Simulation summary

Task: estimate the r2SCAN+rVV10 result for SiHCl3 adsorbed on an α-cristobalite SiO2(101) slab carrying 4.9 F per nm² (non-dissociative adsorption, θ = 0.61 nm⁻²).
Answer: shortest nonbonded distance from adsorbate Cl to surface F 3.16 Å, largest change in Si-Cl bond length on adsorption 0.009 Å and largest change in Si-H bond length on adsorption -0.001 Å